First-principles data

r²SCAN gives the (101) surface of NaAlH4 in I41/a (ending in Na over H, from the bulk band edges) an E<sub>vac</sub> − E<sub>VBM</sub> of 5.98 eV.
r²SCAN gives the (103) surface plane of tetragonal ZnCu<sub>2</sub>Sr<sub>2</sub>O<sub>2</sub>S<sub>2</sub> in I4/mmm (top layer half a layer of ZnO, then Sr, from the bulk band edges) an E<sub>vac</sub> − E<sub>VBM</sub> of 3.26 eV.
HSE06 gives the (010) surface of C16H20CoN14S2 in P-1 (ending in H (out of 3 H) over 2 H (out of H2N2), C (out of CH), C, H (out of CH), 2 N (out of H2N2), 2 H (out of 3 H) and CHN, from the bulk band edges) an E<sub>vac</sub> − E<sub>VBM</sub> of 5.06 eV.
HSE06 predicts that the (01-15) surface plane of rhombohedral BaNi<sub>3</sub>V<sub>2</sub>O<sub>10</sub>H<sub>2</sub> in R-3m (top layer half a layer of Ni, then 2 O and OH, from the bulk band edges) has an E<sub>vac</sub> − E<sub>VBM</sub> of 6.57 eV.
r²SCAN predicts that the (010) surface plane of triclinic rubidium niobate (top layer half a layer of Rb, then O, from the bulk band edges) has an E<sub>vac</sub> − E<sub>VBM</sub> of 3.92 eV.
HSE06 gives the (011) surface plane of triclinic copper(II) arsenate in P-1 (top layer Cu, then O, from the bulk band edges) an E<sub>vac</sub> − E<sub>VBM</sub> of 8.05 eV.
HSE06 gives the (010) surface plane of orthorhombic Sr<sub>4</sub>AlTaO<sub>8</sub> (strontium aluminum tantalum oxide) in Cmmm (top layer Sr<sub>2</sub>O<sub>2</sub>, then AlTaO<sub>4</sub>, from the bulk band edges) an E<sub>vac</sub> − E<sub>VBM</sub> of 4.51 eV.
r²SCAN predicts that the (100) surface plane of cubic Zn<sub>2</sub>Ge<sub>3</sub>O<sub>8</sub> in P4<sub>3</sub>32 (top layer half a layer of Zn, then Ge<sub>3</sub>O<sub>8</sub>, 2 Zn, Ge<sub>3</sub>O<sub>8</sub>, 2 Zn, Ge<sub>3</sub>O<sub>8</sub>, 2 Zn and Ge<sub>3</sub>O<sub>8</sub>, from the bulk band edges) has an E<sub>vac</sub> − E<sub>VBM</sub> of 7.54 eV.
HSE06 predicts that the (001) surface plane of orthorhombic BiSbSe<sub>3</sub> in Pnma (top layer Se, then Sb, from the bulk band edges) has an E<sub>vac</sub> − E<sub>VBM</sub> of 5.73 eV.
r²SCAN gives the (0001) surface plane of rhombohedral bismuth sulfate in R-3 (top layer BiO<sub>3</sub>, then S<sub>3</sub>O<sub>3</sub>, from the bulk band edges) an E<sub>vac</sub> − E<sub>VBM</sub> of 7.82 eV.
HSE06 predicts that the (010) surface plane of orthorhombic ruthenium sesquisilicide in Pbcn (top layer Ru, then 2 Si and Ru, from the bulk band edges) has an E<sub>vac</sub> − E<sub>VBM</sub> of 4.92 eV.
r²SCAN predicts that the (310) surface plane of tetragonal calcium carbide in I4/mmm (top layer half a layer of CaC<sub>2</sub>, then CaC<sub>2</sub>, from the bulk band edges) has an E<sub>vac</sub> − E<sub>VBM</sub> of 5.36 eV.
r²SCAN predicts that the (110) surface plane of B1 sodium hydride (top layer half a layer of NaH, then NaH, from the bulk band edges) has an E<sub>vac</sub> − E<sub>VBM</sub> of 4.62 eV.
r2SCAN+rVV10 predicts that the (10-11) surface plane of rhombohedral NaNdSe<sub>2</sub> (sodium neodymium selenide) in R-3m (top layer half a layer of Na, then Se, from the bulk band edges) (remark: 4f levels left out) has an E<sub>vac</sub> − E<sub>VBM</sub> of 5.25 eV.
r2SCAN+rVV10 predicts that the (01-1) surface plane of triclinic C<sub>18</sub>H<sub>36</sub>La<sub>2</sub>O<sub>18</sub>S<sub>6</sub> in P-1 (top layer H (out of CH<sub>2</sub>), then O, H (out of H<sub>2</sub>S), half a layer of H, HS (out of H<sub>2</sub>S), CH (out of CH<sub>2</sub>) and CO, from the bulk band edges) has an E<sub>vac</sub> − E<sub>VBM</sub> of 5.46 eV.
r2SCAN+U predicts that the (100) surface plane of cubic Mg<sub>6</sub>MnO<sub>8</sub> (magnesium manganese oxide) in Fm-3m (top layer O, then Mg<sub>4</sub>O<sub>2</sub>, from the bulk band edges) has an E<sub>vac</sub> − E<sub>VBM</sub> of 5.92 eV.